Simulation summary

L10 TiGa by PW91 => enthalpy of formation -0.46 eV per atom
Cu2 O4 Sn1 in I-42m by SevenNet-l3i5 (machine-learned potential) (remark: doubtful: it relaxed to a cell whose proportions differ from the given one's by over 8%) => enthalpy of formation -0.76 eV per atom
Co1 Fe1 Mn2 in P4/mmm by SevenNet-l3i5 (machine-learned potential) (remark: doubtful: it relaxed to a cell whose proportions differ from the given one's by over 8%) => enthalpy of formation 0.05 eV per atom
As2Te2S in R3m by MACE-MPA-0+D3(BJ) (machine-learned potential) => enthalpy of formation -0.04 eV per atom
Hf1 O6 Sn1 Sr2 in P4/mmm by DFT-PBE (remark: doubtful: it includes the strain energy of another functional's geometry) => enthalpy of formation -2.73 eV per atom
Cd3 Pb1 S4 in Amm2 by AM05 => enthalpy of formation -0.50 eV per atom
Au1 Cs1 O1 in Cmcm by rSCAN (remark: doubtful: it includes the strain energy of another functional's geometry) => enthalpy of formation -0.90 eV per atom
ZrN (zirconium nitride) in P63/mmc, starting from the P-3m1 structure by optB86b-vdW => enthalpy of formation -1.94 eV per atom; vs lab value: ZrN (Fm-3m): formation enthalpy = -368.4 kJ/mol (298 K)